Q: What does r2SCAN+rVV10 give for Hg3Te2Br2 (space group I2_13, cubic)?
A: The shear modulus of elasticity is 6 GPa and the Young's modulus of elasticity is 17 GPa.